Calculated properties

Calculations on Ba2MgSbAs in Cmc2_1, No. 36 with r²SCAN+rVV10 (remark: without LO-TO splitting) yield a highest phonon wavenumber at q = 0 (without LO–TO splitting) of 254 cm⁻¹.
Calculations on SrLa2SnN4 in Cmcm with r2SCAN (remark: has imaginary modes; without LO-TO splitting) yield a highest phonon wavenumber at q = 0 (without LO–TO splitting) of 701 cm⁻¹.
With r2SCAN, we obtain for ZnSiP in C2/m, No. 12 (remark: without LO-TO splitting) a highest phonon wavenumber at q = 0 (without LO–TO splitting) of 494 cm⁻¹.
With r2SCAN, we obtain for Ca3YAs3 in P2_13, No. 198 (remark: without LO-TO splitting) a highest phonon wavenumber at q = 0 (without LO–TO splitting) of 232 cm⁻¹.